{"compound": "rubidium indium diselenide (RbInSe2)", "space_group": "R-3m, #166", "method": "PET-OMAD-S (machine-learned potential)", "compression modulus [GPa]": 39}
{"compound": "BeWO4", "space_group": "F-43m", "method": "DFT-PBEsol", "compression modulus [GPa]": 87}
{"compound": "ZrNi2Si2", "space_group": "I4/mmm, #139", "method": "DFT-PBEsol", "compression modulus [GPa]": 185}
{"compound": "IrCu", "space_group": "P-6m2, #187", "method": "DFT-PBEsol", "compression modulus [GPa]": 267}